First-principles data

SiH₂Cl₂ adsorbed on silicon-terminated IrSi(011) (lattice axes b < a < c) with a precoverage of 5.1 F per nm², 1.57 nm² of surface per periodic cell; optB88-vdW//rev-vdW-DF2 (remark: the same calculation in rev-vdW-DF2 missed its lab check on clean surfaces; it may split as it lands); adsorbate binding energy (negative = attractive): -0.72 eV
CH2CHCHCH2 adsorbed on Rh(211) precovered with 5.6 O per nm², 1.07 nm² cell; rev-vdW-DF2 (remark: this method missed its lab check on clean surfaces; the layer rearranges into a higher form than its reference, and a lower one may exist; the search may have missed a lower arrangement of the layer); adsorbate binding energy (negative = attractive): -2.25 eV; change in E_ads with respect to the pristine surface (positive = less strongly bound): 0.63 eV
Ta(NMe2)5 adsorbed on Ge(100)-(2×1), with one H on each dimer atom, 0.78 intact molecules per nm²; r²SCAN+rVV10 (remark: not checked against measurements; at best metastable, as a reacted form is lower in r2SCAN+rVV10); electronic adsorption energy ΔE_ads, exothermic negative: -0.84 eV
Ta(NtBu)(NEt2)3 adsorbed on Si(110), with one H on each top Si atom, 0.60 intact molecules per nm²; RPBE-D3//r²SCAN+rVV10 (remark: not checked against measurements); electronic adsorption energy ΔE_ads, exothermic negative: -0.77 eV
Ta(NtBu)(NEt2)3 adsorbed on bare Al(111), 0.69 intact molecules per nm²; r²SCAN+rVV10 (remark: this method missed its lab check; partly dissociated, with a bond stretched by over 18%); electronic adsorption energy ΔE_ads, exothermic negative: -1.10 eV
XeF2 adsorbed on bare β-Ga2O3(010), coverage 0.73 per nm², intact; rev-vdW-DF2//r²SCAN+rVV10 (remark: not checked against measurements; the surface is metastable, as it has a lower form; at best metastable, as a reacted form is lower in r2SCAN+rVV10); electronic adsorption energy ΔE_ads, exothermic negative: -0.96 eV
InMe3 adsorbed on Pt(111), with a quarter layer of O in fcc hollows (2×2), 0.94 intact molecules per nm²; r²SCAN+rVV10 (remark: not checked against measurements; at best metastable, as a reacted form is lower in r2SCAN+rVV10); electronic adsorption energy ΔE_ads, exothermic negative: -1.14 eV
NH₃ adsorbed on the Ir(111) surface with 1.2 preadsorbed Cp ligands per nm², 1.61 nm² of surface per periodic cell; optB88-vdW//rev-vdW-DF2 (remark: the same calculation in rev-vdW-DF2 missed its lab check on clean surfaces); adsorbate binding energy (negative = attractive): -1.02 eV
Co/Si-terminated CoSi₂(110) with adsorbed CHCNH₂; r²SCAN+rVV10//rev-vdW-DF2 (remark: the same calculation in rev-vdW-DF2 missed its lab check); adsorbate binding energy (negative = attractive): -3.28 eV; reaction energy to form it from the gases CH₄, NH₃ and H₂: 2.30 eV
Ti(OiPr)4 adsorbed on bare GaAs(110), 0.55 intact molecules per nm²; HSE06-D3//r²SCAN+rVV10 (remark: the same calculation in r2SCAN+rVV10 missed its lab check); electronic adsorption energy ΔE_ads, exothermic negative: -2.12 eV
adsorbed AlH(CH₃)₂ on the aluminum-terminated (110) surface of Al₃Ta already bearing 3.6 N(CH₃)₂ per square nanometer, 1.4 nm² of surface per periodic cell; optB88-vdW//rev-vdW-DF2 (remark: the same calculation in rev-vdW-DF2 missed its lab check on clean surfaces); adsorbate binding energy (negative = attractive): -1.02 eV; change in E_ads with respect to the pristine surface (positive = less strongly bound): 0.63 eV
SiH₃CH₃ on the Ni/Si-terminated (111) surface of NiSi at an initial CH₂CHCH₂ coverage of 1.7 nm⁻², 1.16 nm² of surface per periodic cell; optB88-vdW//rev-vdW-DF2 (remark: the same calculation in rev-vdW-DF2 missed its lab check on clean surfaces); adsorbate binding energy (negative = attractive): -0.42 eV; change in E_ads with respect to the pristine surface (positive = less strongly bound): 0.00 eV
octafluorocyclobutane adsorbed on α-cristobalite SiO2(101) with 4.9 F per nm², 0.61 intact molecules per nm²; RPBE-D3//r²SCAN+rVV10 (remark: not checked against measurements); electronic adsorption energy ΔE_ads, exothermic negative: -0.21 eV
BH₃ adsorbate on Mo(321) precovered with acetylacetonate (acac) at an areal density of 1.8 nm⁻², 1.67 nm² cell, acac: acetylacetonate; RPBE//rev-vdW-DF2 (remark: the same calculation in rev-vdW-DF2 missed its lab check on clean surfaces; the layer has a lower arrangement that the search missed); adsorbate binding energy (negative = attractive): -2.40 eV
trisilylamine adsorbed on GaN(0001), with NH2 on three in four of the top Ga atoms and NH3 on the rest, coverage 0.95 per nm², intact; ωB97M-V//r²SCAN+rVV10 (remark: not checked against measurements; the slab has an unscreened polarization field); electronic adsorption energy ΔE_ads, exothermic negative: -0.58 eV
EtSH adsorbed on TiN(111), with a full layer of F in the places of the next N, 1.08 intact molecules per nm²; vdW-DF2 (remark: not checked against measurements; an idealized termination); electronic adsorption energy ΔE_ads, exothermic negative: -0.30 eV
SiMe3(NHSiMe3) adsorbed on bare bixbyite In2O3(111), 0.56 intact molecules per nm²; r²SCAN+rVV10 (remark: not checked against measurements; at best metastable, as a reacted form is lower in r2SCAN+rVV10); electronic adsorption energy ΔE_ads, exothermic negative: -1.39 eV
Al(CH₃)₂Cl adsorbed on Al/Ni-terminated NiAl(110) precovered with 3.0 Me-amd per nm², 1.64 nm² cell, Me-amd: N,N'-dimethylacetamidinate; RPBE//rev-vdW-DF2 (remark: the same calculation in rev-vdW-DF2 missed its lab check on clean surfaces); adsorbate binding energy (negative = attractive): 0.31 eV
MgCp2 adsorbed on a free monolayer of h-BN, 0.74 intact molecules per nm²; ωB97M-V//r²SCAN+rVV10 (remark: not checked against measurements); electronic adsorption energy ΔE_ads, exothermic negative: -0.53 eV
MoO2Cl2 adsorbed on bare InAs(110), coverage 0.64 per nm², intact; RPBE-D3//r²SCAN+rVV10 (remark: the same calculation in r2SCAN+rVV10 missed its lab check); electronic adsorption energy ΔE_ads, exothermic negative: -1.20 eV
SiH3N(CH3)2 adsorbed on Ru/Si-terminated CsCl-type RuSi(110) precovered with 3.1 PF3 per nm², 0.97 nm² of surface per periodic cell; optB88-vdW//rev-vdW-DF2 (remark: the same calculation in rev-vdW-DF2 missed its lab check on clean surfaces); adsorbate binding energy (negative = attractive): -1.48 eV
AlH(CH3)2 adsorbed on Al-terminated RuAl(100) precovered with 1.9 chd per nm², 1.61 nm² cell, chd: 1,3-cyclohexadiene; r²SCAN+rVV10//rev-vdW-DF2 (remark: the same calculation in rev-vdW-DF2 missed its lab check on clean surfaces); adsorbate binding energy (negative = attractive): -2.33 eV
CH₃OH adsorbate on Ru(0001) precovered with acetylacetonate (acac) at an areal density of 2.5 nm⁻², 1.59 nm² cell, acac: acetylacetonate; RPBE//rev-vdW-DF2 (remark: the same calculation in rev-vdW-DF2 missed its lab check on clean surfaces); adsorbate binding energy (negative = attractive): 0.50 eV
AlH3(N(CH3)3) adsorbed on Al-terminated γ-TiAl(110) precovered with 6.6 I per nm², 1.37 nm² cell; r²SCAN+rVV10//rev-vdW-DF2 (remark: the same calculation in rev-vdW-DF2 missed its lab check on clean surfaces; the layer rearranges into a higher form than its reference, and a lower one may exist; it may split as it lands; may include a further rebuilding of the surface; the slab's lower magnetic state isn't used); adsorbate binding energy (negative = attractive): -1.33 eV